Simulation summary

r2SCAN run on Mo3N4 (R-3m) finished: formation energy per atom = -0.45 eV atom⁻¹
LAK run on Sr47Mg23Al2P48 (Pm, monoclinic) finished: magnetic moment = 0.00 μB per atom
r2SCAN run on LaAu3O6 (P21/m, monoclinic) finished: formation energy per atom = -1.16 eV atom⁻¹
r²SCAN+rVV10 run on BaAc5Sb2Te4 (P4/mmm, tetragonal) finished: volumetric mass density = 7.30 g cm⁻³, energy relative to the most stable decomposition products = 11 meV per atom, cohesive energy (E_coh) = 4.85 eV atom⁻¹, DOS(EF) = 0.38 per eV per atom
r²SCAN+rVV10 run on ScSiS3 (R-3, rhombohedral), (0001) surface finished: surface energy = 0.15 J/m2
HSE06 run on Sr3LaBiSe3 (I-43m, cubic) finished: theoretical minimum direct energy gap = 1.36 eV, theoretical band gap in the presence of spin-orbit coupling = 0.97 eV
BEEF-vdW against the same mixture run on MnNi8Zn3N3 (P4/mmm, tetragonal), compare: mixture finished: formation energy from competing phases (BEEF-vdW) = 21 meV per atom
r2SCAN run on Nb10Ge7 (P-31m), (10-10) surface finished: surface energy = 2.07 J/m2
r²SCAN+rVV10 run on KSc12Te15 (P-62m, hexagonal) finished: modulus of rigidity (G) = 17 GPa, Young's modulus E = 42 GPa
r²SCAN+U run on Mo7Si15BAsO48 (P1, triclinic) finished: B0 = 112 GPa
r2SCAN run on Sr-122 (SrFe2As2) (I4/mmm, tetragonal), (105) surface finished: surface energy = 0.76 J/m2
HSE06 run on Ca3Sn2Se5 (I4/mmm, tetragonal) finished: theoretical band gap Eg = 0.41 eV
r2SCAN run on Ir6Pd2B8Br3 (P-1) finished: volumetric mass density = 7.85 g cm⁻³, energy relative to the most stable decomposition products = 100 meV per atom, cohesive energy (E_coh) = 5.73 eV atom⁻¹, DOS(EF) = 0.12 per eV per atom
r²SCAN+rVV10 run on MnF2 (P-3m1) finished: area-normalized exfoliation energy = 27.3 meV/Å^2
r2SCAN run on SrCuZnGaS4 (P31, trigonal) finished: modulus of rigidity (G) = 30 GPa, Young's modulus E = 78 GPa
r2SCAN run on Ca2AuGe3 (Fmmm, orthorhombic) finished: magnetic moment = 0.00 μB per atom
r2SCAN run on ZrNiGe (Pnma, orthorhombic) finished: volumetric mass density = 7.93 g cm⁻³, energy relative to the most stable decomposition products = 33 meV per atom, cohesive energy (E_coh) = 5.56 eV atom⁻¹, DOS(EF) = 0.17 per eV per atom
r2SCAN run on Pt3Cd7 (R3, rhombohedral) finished: volumetric mass density = 10.44 g cm⁻³, energy relative to the most stable decomposition products = 82 meV per atom, cohesive energy (E_coh) = 2.72 eV atom⁻¹, DOS(EF) = 0.37 per eV per atom
r2SCAN run on CsLuSc2Zr2N6 (P-3m1, trigonal) finished: formation energy per atom = -1.77 eV atom⁻¹
r2SCAN run on Ba6ZnSnO2 (Imm2, orthorhombic) finished: formation energy per atom = -1.38 eV atom⁻¹
HSE06 run on MgCdAlSi2N5 (P21, monoclinic) finished: mean atomic volume = 11.1 Å³/atom
r2SCAN run on NiIrAsSe3 (Pc, monoclinic), (010) surface finished: surface energy = 0.58 J/m2
r2SCAN run on Ni8Cu3ZnGa2Ge5 (Amm2), (001) surface (remark: on the Ga side of (001), with the saddle 0.25 eV below the gas) finished: kinetic barrier to dissociative adsorption of H2 gas with the r2SCAN meta-GGA = 0 eV
r2SCAN run on CaV2O6 (C2/m), interstitial Cu finished: binding energy of a single interstitial Cu atom = -0.93 eV, ΔV on adding one Cu atom = 25.6 Å³, M_tot(host cell + one Cu atom) − M_tot(host cell) = 1 μ_B